Computed values

We ran LDA on a W dopant on a Ta site (W_Ta) in TaRu3B (Pm-3m) (site fraction 1/8) and found that its density of states within about 0.4 eV of the Fermi energy is 0.329 states/eV per atom.
We ran mBEEF on the (110) surface of MnAl (Pm-3m) (10.3 Å film) and found that its vacuum work function is 4.59 eV.
We ran r²SCAN on a Mn dopant on a Co site (Mn_Co) in CoPd5 (R32) (site fraction 1/4) and found that its energy of substitution is -1.51 eV.
When the (110) surface of Ti5Rh4Pd (P4/mmm) (8.2 Å film) is calculated with LDA, the density of states within about 0.2 eV of the Fermi energy is 0.989 states/eV per atom.
When Hg substituting for Al (next to 4 P) in InAl2P2Sb (Imm2) (1 in 10) is calculated with GGA-PBEsol, the calculated largest Eg near the Fermi energy is 0.385 eV and the calculated E_gap (HOMO-LUMO) is 0.000 eV.
We ran GGA-PBEsol on Sc8AsPBi6 (Immm) and found that its density of states within about 0.4 eV of the Fermi energy is 0.287 states/eV per atom and its formation energy referenced to the Cmmm phases of Sc4AsBi3 and Sc4PBi3 is 0.499 meV atom⁻¹.
We ran r²SCAN on S substituting for O (site 2 of 3) in BaSrRhO3 (C2/m) (1 in 18) and found that its energy of substitution is 2.15 eV.
We ran GGA-PBEsol on Au8Ag2InGa (C2/m) and found that its density of states within about 0.4 eV of the Fermi energy is 0.296 states/eV per atom and its formation energy referenced to the Cmmm phases of Au4AgGa and Au4AgIn is 2.535 meV atom⁻¹.